Calculated properties

YSc₂Ir (space group Pnma) was studied in r2SCAN, where its q_Bader(Ir) equals -3.36 e.